One impact of a neutral 25 eV Ar atom on p(2×2)-reconstructed Si(100) (initially bare, buckled dimers) after an uptake of 13.5 F atoms nm⁻² (incident along the normal, on a line that passes 0.72 Å from F 1.0 Å above the top and 1.81 Å from Si 0.2 Å below the top, slab at 0 K, at the moment of the greatest force on the projectile) was studied in r2SCAN meta-GGA (remark: not checked against measurements; one trajectory, not a mean), where its potential energy V (zero for the slab at rest with the projectile far away) equals 8.69 eV.

Within PBEsol on r²SCAN geometries, one impact of a neutral 8 eV He atom on adsorbate-free W(100) (incident along the normal, on a line that passes 1.08 Å from W at the top and 1.44 Å from W 1.5 Å below the top, slab at 0 K, at the moment of the greatest force on the projectile) (remark: not checked against measurements; one trajectory, not a mean) is found to have a potential energy V (zero for the slab at rest with the projectile far away) of 4.23 eV.